An O atom (bonded to 2 Ga and 1 Zn; 3.88 Å from the defect) at interstitial H (charge -1; as H on metal; nearest metals Ga at 1.5 Å, Zn at 2.7 Å, Ga at 2.8 Å, Ga at 3.0 Å and In at 3.0 Å) in reduced-density amorphous InGaZnO4 (ρ = 5.24 g cm⁻³) was studied in DFT (r2SCAN) (remark: such values missed their lab check; a learned potential made the glass; usually not the lowest form at this charge), where its nuclear quadrupole coupling constant C_Q of ¹⁷O equals 4.91 MHz and its quadrupolar asymmetry equals 0.75.